Computed values

crystal & system & functional & remark & result \\
\hline
α-cristobalite SiO2(101) with 4.9 single silanols per nm² & band of the Ru-N stretch of NH2 bonded to N and Ru (mixed with the skeletal bend at NH bonded to N and Ru; one mode per cell) at the reacting site after the step O-Ru(EtCp)* + N2H4 → O-Ru(NHNH2)* + EtCpH (earlier: Ru(EtCp)(dmpd) binds at O-H and loses dmpd as Hdmpd; dmpd = 2,4-dimethylpentadienyl), 1.6 nm² cell & DFT (PBEsol) & the product may have lower forms & average length of the stretching bonds 2.055 Å \\
β-Si$_{3}$N$_{4}$(0001) with 6.0 NH$_{2}$/nm² and 6.0 NH/nm² & band of the C-C stretch of CH bonded to two C and Ru (mixed with the bend of CH bonded to two C and Ru; 2 modes per cell) at the reacting site after the step N-H* + Ru(EtCp)(dmpd) → N-Ru(EtCp)* + Hdmpd (dmpd = 2,4-dimethylpentadienyl), 1.5 nm² surface cell & r2SCAN+rVV10 & the product may have lower forms & average length of the stretching bonds 1.437 Å; Cartesian harmonic force constant k coupling the two atoms along their bond 27.0 eV/Å²; weight of the assigned motion in the band 56 % \\
bare (110)-oriented Mo & band of the antisymmetric C-H stretch of CH3 bonded to three Mo (the lower in wavenumber of 2 such; one mode per cell) at the reacting site before the step Me* + H* → CH4 (earlier: CH4 dissociates at a bond to H), 1.1 nm² surface cell & r2SCAN+rVV10 & - & average length of the stretching bonds 1.119 Å; Cartesian harmonic force constant k coupling the two atoms along their bond 24.0 eV/Å² \\
amorphous InGaZnO$_{4}$ with a surface OH density of 6.9 nm⁻² & band of the Si-O stretch of OH bonded to Si (mixed with the bend of OH bonded to two Zn; one mode per cell) at the reacting site after the step O-SiH2(NEt2)* + H2O → O-SiH2(OH)* + HNEt2 (earlier: SiH2(NEt2)2 binds at O-H and loses NEt2 as HNEt2), 1.2 nm² surface cell & DFT (PBEsol) & one small patch, and a learned potential made the glass; the product may have lower forms & average length of the stretching bonds 1.640 Å \\
Si(100)-(2×1):H with one H bonded to each Si of every dimer & band of the antisymmetric B-H stretch of BH2 bonded to B (one mode per cell) at the reacting site after the step Si-H* + B2H6 → Si-B2H5* + H2, 1.2 nm² surface cell & r2SCAN+rVV10 & the product may have lower forms & average length of the stretching bonds 1.190 Å; Cartesian harmonic force constant k coupling the two atoms along their bond 22.2 eV/Å² \\
bare (0001)-oriented Ru & band of the symmetric Ru-N stretch of NH2 bonded to two Ru (one mode per cell) at the reacting site before the step NH2* → NH* + H* (earlier: NH2 is adsorbed alone), 1.0 nm² surface cell & DFT (PBEsol) & - & average length of the stretching bonds 2.091 Å \\
hydroxylated (-111) face of monoclinic-phase HfO$_{2}$ with singly coordinated OH at 2.3 nm⁻² and bridging OH at 2.3 nm⁻² & band of the Hf-O stretch of OH bonded to Hf (one mode per cell) at the reacting site before the step O-H* + Si2Cl6 → O-Si(SiCl3)Cl2* + HCl (SiCl3 = trichlorosilyl), 1.3 nm² surface cell & r2SCAN+rVV10 & - & average length of the stretching bonds 2.037 Å; Cartesian harmonic force constant k coupling the two atoms along their bond 12.6 eV/Å² \\